Simulation summary

According to r2SCAN on HSE06 geometries, a F–F defect pair (F(O)–F(O)) in monoclinic ZrO2 (charge +1, spin 1/2, on the O site with 3 Zr at a mean 2.09 Å and the O site with 3 Zr at a mean 2.09 Å, about C1 symmetry, nucleus: Zr with 7 O at 2.07 to 2.27 Å, 3.28 Å from the atom with the most spin) (remark: hardly checked against measurements for such a metal; the orbital term is left out, and may be large; the isotropic part lacks core polarization; in a test radical the isotropic part was over 25% off the all-electron value) has an axial ⁹¹Zr hyperfine coupling b (A∥ = a + 2b) of -4.35 MHz.